Calculated properties

| compound | symmetry | system | theory | m_e* [m_0] |
|---|---|---|---|---|
| ZnCdMgO₃ | P3m1, #156 | uniaxial ε_[11̄00] = +1.5%, ε_⊥ = 0 | WC | 0.18 |